Simulation summary

- WC-type zirconium monotelluride, P_Te center, on 1 of 18 sublattice sites: rMS-RPBEl (remark: doubtful: it includes the strain energy of another functional's geometry) substitution energy -0.40 eV
- rock salt lead(II) telluride in No. 225, Ni_Pb center, on 1 of 16 sublattice sites: r²SCAN substitution energy 1.94 eV
- GaZnMg in No. 187, Ag_Zn center, on 1 of 12 sublattice sites: r2SCAN+D3(BJ) (remark: doubtful: the cell's symmetry or starting geometry may have kept it from a lower structure) substitution energy -0.20 eV
- AlGaSc in No. 187, W_Sc center, on 1 of 12 sublattice sites: DFT-LDA (remark: doubtful: it includes the strain energy of another functional's geometry) substitution energy 3.00 eV
- Zr3SSe5 in No. 156, Sn_Zr center (site 1 of 3), on 1 of 12 sublattice sites: HSE06+D3(BJ) (remark: doubtful: it includes the strain energy of another functional's geometry) substitution energy 4.08 eV
- MgTa2O6 in P42/mnm, Zr substituting for Ta, 1 in 8: HSE (remark: doubtful: it includes the strain energy of another functional's geometry) substitution energy 1.76 eV
- thallous phosphate in No. 173, Si_P center, on 1 of 4 sublattice sites: HSE (remark: doubtful: it includes the strain energy of another functional's geometry) substitution energy 1.78 eV
- Cd2HgZnS4 in Pm, In substituting for Hg, 1 in 4: HSE substitution energy 0.14 eV
- NbWS2Se2 in P3m1, I substituting for Se (site 3 of 4), 1 in 16: r²SCAN (remark: doubtful: it includes the strain energy of another functional's geometry) substitution energy 0.22 eV
- zirconium(IV) nitride in No. 166, C_N center (3-fold site), on 1 of 28 sublattice sites: DFT-LDA (remark: doubtful: it includes the strain energy of another functional's geometry) substitution energy 4.07 eV
- ordered NbS0.5Se1.5 in No. 187, Sb_Nb center (site 1 of 3), on 1 of 12 sublattice sites: rVV10 substitution energy 3.56 eV
- Pt2IrTi in No. 123, Ni_Pt center, on 1 of 16 sublattice sites: r2SCAN+rVV10 substitution energy 0.53 eV
- AuPt2Sc3 in No. 123, Pd_Pt center, on 1 of 8 sublattice sites: DFT-LDA (remark: doubtful: it includes the strain energy of another functional's geometry) substitution energy 0.55 eV
- Sn2Mo2S7Te in Cm, W substituting for Mo, 1 in 6: GAM (remark: doubtful: it includes the strain energy of another functional's geometry) substitution energy 0.28 eV
- Cu3NbSeTe3 in R3m, Sb substituting for Se, 1 in 4: r2SCAN+rVV10 (remark: doubtful: it includes the strain energy of another functional's geometry) substitution energy 2.01 eV
- LaCo2BP in I4mm, K substituting for La, 1 in 5: GGA-PBEsol substitution energy 2.70 eV
- In2ZnY in No. 123, La_Y center, on 1 of 8 sublattice sites: MACE-MPA-0 (machine-learned potential) substitution energy 0.05 eV
- SnAg2BaSe3Te in No. 1, Fe_Sn center, on 1 of 4 sublattice sites: HSE (remark: doubtful: it includes the strain energy of another functional's geometry) substitution energy 0.65 eV
- PtZrSe2Te2 in No. 156, Sb_Se center (next to 3 Zr), on 1 of 8 sublattice sites: rVV10 substitution energy 1.71 eV
- W2Nb2S5Se3 in No. 1, Br_Se center (site 1 of 3), on 1 of 6 sublattice sites: PET-MAD-S 1.6 (machine-learned potential) (remark: doubtful: it includes the strain energy of another functional's geometry) substitution energy 0.78 eV
- Pd12TiLa3 in No. 123, Hf_La center (site 1 of 2), on 1 of 6 sublattice sites: PET-MAD-S 1.6 (machine-learned potential) substitution energy -0.02 eV
- ordered Sn0.25Si0.25Ge0.5 in No. 156, Al_Sn center (site 1 of 4), on 1 of 12 sublattice sites: DFT-LDA (remark: doubtful: it includes the strain energy of another functional's geometry) substitution energy -0.30 eV
- Cd7S6Se in R3m, Te substituting for S (site 2 of 6), 1 in 18: r2SCAN+D3(BJ)+SOC (remark: doubtful: it includes the strain energy of another functional's geometry) substitution energy 0.88 eV
- CuTa2O6 in Immm, Sn substituting for Ta, 1 in 8: r2SCAN+D3(BJ)-ATM substitution energy 6.23 eV